| Formula | Symmetry | Method | Remark | Formation energy [eV atom⁻¹] | lab value |
|---|---|---|---|---|---|
| ordered Ga0.5Al0.5P | P-4m2 | DFT (PBE) | - | -0.52 | - |
| Mn2NCl | P-4m2 | MACE-MPA-0 (machine-learned potential) | - | -0.29 | - |
| PbGe | P6_3/mmc | DFT (r2SCAN) | - | 0.35 | - |
| Ta3VO10 | Pm | DFT (r2SCAN) | doubtful: it includes the strain energy of another functional's geometry | -2.92 | - |
| Zn2InN | Cmcm | PET-MAD-S 1.6 (machine-learned potential) | - | 0.08 | - |
| KLaBi | I4/mmm | DFT (PBE) | - | -0.55 | - |
| SmFe2Pb2 | I4/mmm | SevenNet-0 (machine-learned potential) | - | 0.12 | - |
| magnesium metagermanate | R32 | SevenNet-0+D3(BJ) (machine-learned potential) | - | -2.21 | MgGeO3 (phase not stated): formation enthalpy -1208.3 kJ/mol (298 K) |